At the r2SCAN level, Hf2ZrNi4Bi2Sb2 [I-42m] shows a principal EFG component Vzz at the Hf site of -4.41 ×10²¹ V/m², a η of the EFG at Hf of 0.00, an unsigned quadrupole coupling constant (QCC) of Hf of 360 MHz, a highest pure quadrupole resonance frequency of hafnium of 77.1 MHz, a principal EFG component Vzz at the Zr site of -0.38 ×10²¹ V/m² and a η of the EFG at Zr of 0.00.

According to r2SCAN+rVV10, orthorhombic ordered Hg0.5Zn0.5Te [Pmc21, #26] has a principal EFG component Vzz at the Zn site of 0.77 ×10²¹ V/m², a η of the EFG at Zn of 0.20, an unsigned quadrupole coupling constant (QCC) of Zn of 2.27 MHz and a highest pure quadrupole resonance frequency of zinc of 0.675 MHz.

At the r2SCAN level, tetragonal CuHfNiSi2 [I-4m2, #119] shows a principal EFG component Vzz at the Si site of 0.78 ×10²¹ V/m² and a η of the EFG at Si of 0.95.

At the r2SCAN level, rhombohedral AlCaCuNi [R3m, #160] shows a principal EFG component Vzz at the Ca site of -3.84 ×10²¹ V/m², a η of the EFG at Ca of 0.00, an unsigned quadrupole coupling constant (QCC) of Ca of 3.79 MHz, a highest pure quadrupole resonance frequency of calcium of 0.812 MHz, a principal EFG component Vzz at the Ni site of 3.94 ×10²¹ V/m² and a η of the EFG at Ni of 0.00.

According to r2SCAN, CaB2C [P42/mbc] has a principal EFG component Vzz at the Ca site of -1.54 ×10²¹ V/m², a η of the EFG at Ca of 0.71, an unsigned quadrupole coupling constant (QCC) of Ca of 1.52 MHz, a highest pure quadrupole resonance frequency of calcium of 0.309 MHz, a principal EFG component Vzz at the C site of 3.49 ×10²¹ V/m² and a η of the EFG at C of 0.03.

At the r2SCAN level, Na3ReO5 [P3121] shows a principal EFG component Vzz at the Re site of -40.8 ×10²¹ V/m², a η of the EFG at Re of 0.74, an unsigned quadrupole coupling constant (QCC) of Re of 1916 MHz and a highest pure quadrupole resonance frequency of rhenium of 529 MHz.

According to r2SCAN+rVV10, tetragonal GeIn2Se [I-42d, #122] has a principal EFG component Vzz at the In site of -22.6 ×10²¹ V/m², a η of the EFG at In of 0.42, an unsigned quadrupole coupling constant (QCC) of In of 423 MHz, a highest pure quadrupole resonance frequency of indium of 69.4 MHz, a principal EFG component Vzz at the Ge site of -0.59 ×10²¹ V/m² and a η of the EFG at Ge of 0.00.

According to r2SCAN+rVV10, tetragonal BaLaMn2Se5 [P4/mmm, #123] has a principal EFG component Vzz at the Ba site of 5.25 ×10²¹ V/m², a η of the EFG at Ba of 0.00, an unsigned quadrupole coupling constant (QCC) of Ba of 30.0 MHz, a highest pure quadrupole resonance frequency of barium of 15.0 MHz, a principal EFG component Vzz at the La site of -2.30 ×10²¹ V/m² and a η of the EFG at La of 0.00.

At the r2SCAN level, monoclinic InMnSe3Ti [P21/m, #11] shows a principal EFG component Vzz at the Mn site of 3.75 ×10²¹ V/m², a η of the EFG at Mn of 0.59, an unsigned quadrupole coupling constant (QCC) of Mn of 29.9 MHz, a highest pure quadrupole resonance frequency of manganese of 8.47 MHz, a principal EFG component Vzz at the In site of -2.77 ×10²¹ V/m² and a η of the EFG at In of 0.71.

At the r2SCAN+U+rVV10 level, NaAgMnI4 [I-4] shows a principal EFG component Vzz at the Mn site of -0.34 ×10²¹ V/m², a η of the EFG at Mn of 0.00, an unsigned quadrupole coupling constant (QCC) of Mn of 2.70 MHz, a highest pure quadrupole resonance frequency of manganese of 0.810 MHz, a principal EFG component Vzz at the I site of -18.8 ×10²¹ V/m² and a η of the EFG at I of 0.95.

According to r2SCAN, tetragonal Ir2LaV2 [I4/mmm, #139] has a principal EFG component Vzz at the La site of 3.33 ×10²¹ V/m², a η of the EFG at La of 0.00, an unsigned quadrupole coupling constant (QCC) of La of 16.6 MHz, a highest pure quadrupole resonance frequency of lanthanum of 3.55 MHz, a principal EFG component Vzz at the V site of 1.54 ×10²¹ V/m² and a η of the EFG at V of 0.00.

According to r2SCAN, YZrB4 [P6/mmm] has a principal EFG component Vzz at the B site of 0.22 ×10²¹ V/m², a η of the EFG at B of 0.00, an unsigned quadrupole coupling constant (QCC) of B of 0.217 MHz and a highest pure quadrupole resonance frequency of boron of 0.108 MHz.